DFT results

At the r2SCAN+rVV10 level, a-(ZrO2)0.83(WO3)0.17 (remark: a learned potential made the glass) shows a density of 5.730 g/cm3, a Young's modulus of elasticity of 118 GPa, an average cation CN of 6.31, an average nearest-neighbor bond length of 2.091 angstrom and a formation energy per atom (E_form) of -3.36 eV/atom. At the r2SCAN with HSE06's shift level, amorphous 22.7La2O3·41.3HfO2·25.3TiO2·10.7Al2O3 (remark: a learned potential made the glass) shows a calculated Eg (Tauc) of 4.57 eV and a n(633 nm) of 2.048. According to r2SCAN+rVV10, a-(B2O3)0.59(Al2O3)0.41 (remark: a learned potential made the glass) has a density of 2.414 g/cm3, a Young's modulus of elasticity of 78.8 GPa, an average cation CN of 3.69, an average nearest-neighbor bond length of 1.590 angstrom and a formation energy per atom (E_form) of -2.78 eV/atom. According to r2SCAN+D3, a-Ge15Si15Sb14Se28.6S27.4 (remark: a learned potential made the glass) has a formation energy per atom (ΔEf) of -0.306 eV/atom. At the r2SCAN with HSE06's shift level, a-Ge35Te27Se38 (remark: a learned potential made the glass) shows a n(1550 nm) of 3.276. At the r2SCAN with HSE06's shift level, amorphous In71W16Zn13 oxide (remark: a learned potential made the glass) shows a calculated Eg (Tauc) of 3.04 eV and a n(633 nm) of 2.120. At the r2SCAN with HSE06's shift level, a-(La2O3)0.76(Al2O3)0.24 (remark: a learned potential made the glass) shows a calculated Eg (Tauc) of 5.23 eV and a n(633 nm) of 2.004. According to r2SCAN+rVV10, amorphous 50CaO·50SiO2 (remark: a learned potential made the glass) has a density of 2.817 g/cm3, a Young's modulus of elasticity of 72.1 GPa, an average cation CN of 5.06, an average nearest-neighbor bond length of 2.085 angstrom and a formation energy per atom (E_form) of -3.22 eV/atom. According to r2SCAN meta-GGA, amorphous Ga39Sn32In29 oxide (remark: a learned potential made the glass) has a static k value of 13.7. At the HSE06 hybrid DFT level, a-Ge18Si14Te55.8Se12.2 (remark: a learned potential made the glass) shows a calculated E_gap (excl. tail states) of 1.55 eV. At the r2SCAN meta-GGA level, amorphous zirconium hafnium oxynitride (Hf/(Zr+Hf) = 0.38, N/(N+O) = 0.2) (remark: a learned potential made the glass) shows a static k value of 24.7. At the r2SCAN meta-GGA level, Co65Fe25B10 metallic glass (remark: a learned potential made the glass) shows a density of 8.304 g/cm3, an average number of nearest neighbors per atom of 12.5, an average nearest-neighbor bond length of 2.486 angstrom and a formation energy per atom (E_form) of 0.0454 eV/atom. According to r2SCAN+rVV10, amorphous 53HfO2·35BaO·12ZrO2 (remark: a learned potential made the glass) has a density of 7.136 g/cm3, a Young's modulus of elasticity of 78.1 GPa, an average cation CN of 6.35, an average nearest-neighbor bond length of 2.361 angstrom and a formation energy per atom (E_form) of -3.57 eV/atom. According to r2SCAN with HSE06's shift, amorphous 24.2In2O3·43.5SnO2·32.3ZrO2 (remark: a learned potential made the glass) has a n(633 nm) of 2.101. According to r2SCAN with HSE06's shift, amorphous 49.7SnO2·18.3In2O3·32SiO2 (remark: a learned potential made the glass) has a n(633 nm) of 1.918. At the r2SCAN meta-GGA level, amorphous Al50Si30Y20 oxide (remark: a learned potential made the glass) shows a static k value of 7.93.